First-principles data

Task: estimate the PBEsol result for the (11-20) surface of dysprosium oxysulfide in P-3m1 (3.8-Å-thick slab).
Answer: mean distance to the nearest neighbour 2.212 Å, distance between the film's outermost nuclei 2.046 Å and shortest distance between two atoms 2.082 Å

Q: What does HSE06+D3 give for a sheet of InBiS in C2/m (3 layers)?
A: The mean distance to the nearest neighbour is 2.657 Å, the height between the outermost atoms is 14.53 Å and the mean spacing of the layers is 5.713 Å.

Task: estimate the r2SCAN result for the (110) surface of Ce2 Si7 in Cmmm (22.8-Å-thick slab).
Answer: mean distance to the nearest neighbour 2.613 Å, distance between the film's outermost nuclei 22.23 Å and shortest distance between two atoms 2.395 Å

Task: estimate the r2SCAN result for the (001) surface of O4 V1 W1 in P-42_1m (11.1-Å-thick slab).
Answer: mean distance to the nearest neighbour 1.884 Å, distance between the film's outermost nuclei 10.42 Å and shortest distance between two atoms 1.825 Å

Q: What does PBEsol give for the (100) surface of Ga3 Mn1 in P4_2/mnm (9.2-Å-thick slab) (remark: doubtful)?
A: The mean distance to the nearest neighbour is 2.398 Å, the distance between the film's outermost nuclei is 7.680 Å and the shortest distance between two atoms is 2.235 Å.

Q: What does PBEsol give for the (100) surface of B1 Ba1 Cu1 Se3 in C2/m (5.1-Å-thick slab)?
A: The mean distance to the nearest neighbour is 2.221 Å, the distance between the film's outermost nuclei is 4.210 Å and the shortest distance between two atoms is 1.908 Å.

Task: estimate the PBEsol result for the (100) surface of Ba2 Bi2 In3 in C2/m (11.5-Å-thick slab).
Answer: mean distance to the nearest neighbour 3.167 Å, distance between the film's outermost nuclei 9.575 Å and shortest distance between two atoms 2.952 Å

Q: What does HSE06 give for the (001) surface of ordered PbSe0.5Te0.5 in I4_1/amd (9.4-Å-thick slab)?
A: The mean distance to the nearest neighbour is 3.002 Å, the distance between the film's outermost nuclei is 6.661 Å and the shortest distance between two atoms is 2.901 Å.

Q: What does HSE06 give for the (101) surface of Ba1 Bi2 Mg2 in I4/mmm (13.2-Å-thick slab)?
A: The mean distance to the nearest neighbour is 3.049 Å, the distance between the film's outermost nuclei is 12.27 Å and the shortest distance between two atoms is 2.822 Å.

Task: estimate the PBEsol result for a (111) film of CoPt3 (about 11 Å thick, with Fe for the outermost Co).
Answer: mean distance to the nearest neighbour 2.671 Å, height between the outermost atoms 8.860 Å and distance from a replaced site to the nearest atom of the rest of the film 2.683 Å

Q: What does PBEsol give for the (110) surface of NbVFe2 in P4/mmm (5.9 Å film) (remark: doubtful)?
A: The mean distance to the nearest neighbour is 2.438 Å, the distance between the film's outermost nuclei is 4.131 Å and the shortest distance between two atoms is 2.340 Å.

Q: What does PBEsol give for the (10-11) surface of Fe3 Ga2 in R-3m (10.1-Å-thick slab)?
A: The mean distance to the nearest neighbour is 2.423 Å, the distance between the film's outermost nuclei is 9.227 Å and the shortest distance between two atoms is 2.389 Å.

Task: estimate the r2SCAN result for the (010) surface of Ag3 In1 Sn2 in Cmcm (8.5-Å-thick slab).
Answer: mean distance to the nearest neighbour 2.843 Å, distance between the film's outermost nuclei 8.189 Å and shortest distance between two atoms 2.767 Å

Q: What does r2SCAN give for the (100) surface of Al1 O4 W1 in Cmmm (9.5-Å-thick slab)?
A: The mean distance to the nearest neighbour is 1.836 Å, the distance between the film's outermost nuclei is 9.038 Å and the shortest distance between two atoms is 1.690 Å.

Task: estimate the r2SCAN result for the (11-20) surface of F6 In1 Mn1 V1 in P312 (8.2-Å-thick slab).
Answer: mean distance to the nearest neighbour 1.982 Å, distance between the film's outermost nuclei 7.429 Å and shortest distance between two atoms 1.839 Å

Task: estimate the r2SCAN result for the (11-20) surface of CdSnAsSb in R3m (8.9 Å film).
Answer: mean distance to the nearest neighbour 2.637 Å, distance between the film's outermost nuclei 7.407 Å and shortest distance between two atoms 2.509 Å

Q: What does r2SCAN give for the (110) surface of Ta3Ru2Al in P4/mmm (4.2 Å film)?
A: The mean distance to the nearest neighbour is 2.600 Å, the distance between the film's outermost nuclei is 2.299 Å and the shortest distance between two atoms is 2.559 Å.

Task: estimate the r2SCAN result for the (11-20) surface of Au6AgSn8 in R-3 (8.1 Å film).
Answer: mean distance to the nearest neighbour 2.756 Å, distance between the film's outermost nuclei 7.511 Å and shortest distance between two atoms 2.684 Å

Task: estimate the r2SCAN result for the (110) surface of Al3 Nb1 Rh2 in P4/mmm (10.4-Å-thick slab).
Answer: mean distance to the nearest neighbour 2.569 Å, distance between the film's outermost nuclei 8.557 Å and shortest distance between two atoms 2.489 Å

Q: What does r2SCAN give for the (11-20) surface of As1 P2 Ta3 in P-6m2 (9.9-Å-thick slab)?
A: The mean distance to the nearest neighbour is 2.503 Å, the distance between the film's outermost nuclei is 9.096 Å and the shortest distance between two atoms is 2.444 Å.

Task: estimate the r2SCAN result for the (001) surface of FeSi-type PdGa (12.2-Å-thick slab).
Answer: mean distance to the nearest neighbour 2.546 Å, distance between the film's outermost nuclei 10.43 Å and shortest distance between two atoms 2.510 Å

Q: What does r2SCAN give for the (100) surface of S1 Se5 Sn5 in C2/m (6.1-Å-thick slab)?
A: The mean distance to the nearest neighbour is 2.727 Å, the distance between the film's outermost nuclei is 3.822 Å and the shortest distance between two atoms is 2.672 Å.

Task: estimate the r2SCAN+D3(BJ) result for a sheet of WMo2ReS8 in Cm (2 layers).
Answer: mean distance to the nearest neighbour 2.392 Å, height between the outermost atoms 9.226 Å and mean spacing of the layers 6.126 Å

Q: What does PBEsol give for a thin film exposing the (110) face of Pt4 Rh1 (thickness ≈ 9 Å, indexed as {210} in the underlying cubic cell, Ni substituted for the outermost Pt)?
A: The mean distance to the nearest neighbour is 2.554 Å, the height between the outermost atoms is 7.121 Å and the distance from a replaced site to the nearest atom of the rest of the film is 2.459 Å.